Computed values

When Sc3ZrPd2 in P4/mmm is calculated with r2SCAN, the enthalpy of formation is -0.6 eV per atom.

We ran SCAN+rVV10 on ordered In₀.₆Ga₀.₄Sb in P4/mmm, No. 123 (remark: doubtful: it includes the strain energy of another functional's geometry) and found that its enthalpy of formation is 0.1 eV per atom.

When TiVGe₂ in Pmm2, No. 25 is calculated with LAK (remark: doubtful: it includes the strain energy of another functional's geometry), the enthalpy of formation is -0.2 eV per atom.

We ran HSE06 on RhCo₃N in Pm3̄m, No. 221 (remark: doubtful: it includes the strain energy of another functional's geometry) and found that its enthalpy of formation is -0.1 eV per atom.

We ran r2SCAN on Ta₃W₃Mo₂ in Cmm2, No. 35 and found that its enthalpy of formation is -0.1 eV per atom.

When ordered LaZn₁.₅Hg₂.₅ in C2, No. 5 is calculated with r2SCAN, the enthalpy of formation is -0.3 eV per atom.

We ran HSE06 on ordered Ta₀.₅Nb₀.₅Co₂ in P3̄m1, No. 164 (remark: doubtful) and found that its enthalpy of formation is -0.1 eV per atom.

When CeAgAuGa₂ in P4/nmm, No. 129 is calculated with r2SCAN (remark: doubtful), the enthalpy of formation is -0.5 eV per atom.